DFT results

TaN (space group Fm-3m), free-standing (111) slab, 1.14 nm thick,, conduction along [10-1] at 300 K, 9 layers of atoms, each face ending in tantalum
functional: r²SCAN
remark: not checked against measurements
G_ball/W (ΔEF = -0.2 eV): 12.6 G₀/nm
G_ball/W (ΔEF = -0.1 eV): 14.1 G₀/nm
G_ball/W (ΔEF = +0.1 eV): 14.3 G₀/nm
G_ball/W (ΔEF = +0.2 eV): 14.8 G₀/nm

Co (space group P63/mmc), free-standing (11-20) slab, 1.1 nm thick,, 9-layer slab at 300 K, current in the [0001] direction
functional: PBEsol
remark: not checked against measurements; a lower magnetic state may have been missed
Sharvin conductance per unit width: 14.9 G₀/nm
Sharvin conductance per unit area: 1.05 ×10¹⁵ S/m²
specific ballistic conductance (G/A) divided by its bulk value: 0.754
electrical conductivity normalized to the bulk value for the same constant relaxation time: 0.762
percentage of ballistic conductance carried by majority-spin electrons: 43 %